At the transition-state theory on ωB97M-V//r2SCAN+rVV10 level, the ligand transfer F* + ZrCl4 → Cl* + ZrFCl3, which hands Cl to a top Si atom (originally bonded to 3 O and 1 F) on (101) surface of α-cristobalite SiO$_{2}$ with 4.9 F/nm² (surface area of 1.63 nm² per cell) (remark: r2SCAN+rVV10 missed its lab check on barriers; a higher saddle may lie on the way) shows a log10 of the pseudo-first-order rate constant in s⁻¹ per free site, from the gas at 1 Torr and 150 °C of -6.1, a log10 of the pseudo-first-order rate constant in s⁻¹ per free site, from the gas at 1 Torr and 250 °C of -4.9, a log10 of the pseudo-first-order rate constant in s⁻¹ per free site, from the gas at 1 Torr and 350 °C of -4.1, a log10 of the unimolecular rate constant in s⁻¹ at 150 °C, adsorbed state to transition state of 0.3, a log10 of the unimolecular rate constant in s⁻¹ at 250 °C, adsorbed state to transition state of 2.5 and a log10 of the unimolecular rate constant in s⁻¹ at 350 °C, adsorbed state to transition state of 3.9.